DFT results

the water-solvated [B(C4H4O6)(OH)] complex (trigonal planar, singlet, ligand bound by 2 alcohol O, protonated at carboxyl O ×2; ligand, in any protonation state: L-tartrate) was studied in B3LYP-D4/C-PCM with no outer waters, where its bond length from B to the ligand's alcohol O equals 1.381 Å and its bond length from B to hydroxide equals 1.348 Å.